HSE06 on r2SCAN geometries run on amorphous form of InGaZnO₄, Zn atom (bonded to 5 O; 2.76 Å from the defect) at interstitial H (charge -1; as a hydroxyl; nearest metals Zn at 2.6 Å, Ga at 2.7 Å, In at 2.7 Å, Zn at 2.8 Å and Ga at 2.8 Å) (remark: such values missed their lab check; a learned potential made the glass; metals trap two of the electrons, and in HSE06 such forms are almost never as stable as charge +1; the sign means little, as η is near 1) finished: nuclear quadrupole coupling constant C_Q of ⁶⁷Zn = -14.7 MHz